* BaCa(SO<sub>4</sub>)<sub>2</sub> (P-3m1): r²SCAN ΔE(VB1–VB2) 0.04 eV
* Cs<sub>2</sub>SeCl<sub>6</sub> (Fm-3m): r2SCAN+rVV10 shear modulus 9.1 GPa, Young modulus 22.9 GPa, negative ratio of transverse to axial strain 0.26, volumetric mass density 3.48 g cm⁻³, B 16.0 GPa, universal anisotropy index A^U 0.38
* Li<sub>2</sub>Sb (P-62c): r²SCAN absorptive part of the interband relative permittivity at 0.5 eV 4.9, absorptive part of the interband relative permittivity at 0.75 eV 15, absorptive part of the interband relative permittivity at 1 eV 7.4, absorptive part of the interband relative permittivity at 1.25 eV 14, absorptive part of the interband relative permittivity at 1.5 eV 16, absorptive part of the interband relative permittivity at 2 eV 5.1
* Ta(O<sub>2</sub>)F<sub>5</sub> (Imm2): r2SCAN+rVV10 E<sub>form</sub> -2.55 eV per atom
* Mg<sub>4</sub>Co<sub>2</sub>In<sub>5</sub> (P2/m): r²SCAN shear modulus 23.8 GPa, Young modulus 62.5 GPa, negative ratio of transverse to axial strain 0.31, volumetric mass density 5.88 g cm⁻³, B 54.9 GPa, universal anisotropy index A^U 0.62
* Li<sub>3</sub>MnAmN<sub>3</sub> (R-3): r²SCAN computed minimum vertical gap between the valence and conduction bands 0.38 eV, computed E<sub>g</sub> (with SOC) 0.19 eV
* BaAlGeF (P4/nmm): r²SCAN volume-specific absorption cross-section σ<sub>abs</sub>/V of a small sphere in H₂O (400–700 nm) 3.3 μm²/μm³, volume-specific absorption cross-section σ<sub>abs</sub>/V of a small sphere in H₂O (700–1350 nm) 1.4 μm²/μm³
* K₂UMoO₆(IO₃)₂ (P2₁/c): r2SCAN shifted to the HSE06 gap 589 nm refractive index along an indicatrix axis inclined at 17° to a 1.88, refractive index n along [010] at λ = 589 nm 1.90, RI at 589 nm (35° from the c axis) 1.91